{"formula": "CaInAlTe4", "sg": "P4/nbm", "xc": "DFT (PBEsol)", "electron effective mass m* [m0]": 0.18}
{"formula": "PbBe3TeSSe2", "sg": "Cm", "xc": "MS2", "electron effective mass m* [m0]": 0.50}